We ran r2SCAN+rVV10 on an inhibitor layer of methoxytrimethylsilane (bound by SiMe3(OMe) + H* → SiC3H9* + CH4O) on amorphous HfO2 with 6.7 OH per nm² (1.19 nm² cell, 0.8 molecules per nm²) (remark: one patch of a glass that a learned potential made) and found that its fraction of the surface covered by the molecules' van der Waals spheres is 0.25, its diameter of the widest opening is 9.1 Å and its mean height of the molecules' top atoms above the surface is 3.9 Å.
When a full inhibitor layer of trimethylamine (bound by NMe3 → NMe3*) on amorphous Al2O3 with 7.2 OH/nm² (1.11 nm² cell, 0.9 molecules per nm²) is calculated with r2SCAN+rVV10 (remark: another form might fill its gaps; one patch of a glass that a learned potential made; the slab has a lower form; this layer may not form), the fraction of the surface covered by the molecules' van der Waals spheres is 0.26, the diameter of the widest opening is 8.5 Å and the mean height of the molecules' top atoms above the surface is 2.6 Å.
We ran r2SCAN+rVV10 on an inhibitor layer of benzoic acid (bound by PhCOOH → C7H5O2* + ½ H2) on bare Cu(111) (1.48 nm² cell, 0.7 molecules per nm²) and found that its fraction of the surface covered by the molecules' van der Waals spheres is 0.13, its diameter of the widest opening is 9.9 Å and its mean height of the molecules' top atoms above the surface is 8.0 Å.
When an inhibitor layer of chlorotrimethylsilane (bound by SiMe3Cl + H* → SiC3H9* + HCl) on amorphous SiO2 with 4.1 OH/nm² (1.45 nm² cell, 0.7 molecules per nm²) is calculated with r2SCAN+rVV10 (remark: one patch of a glass that a learned potential made; the slab has a lower form; this layer may not form), the fraction of the surface covered by the molecules' van der Waals spheres is 0.20, the diameter of the widest opening is 10.1 Å and the mean height of the molecules' top atoms above the surface is 2.7 Å.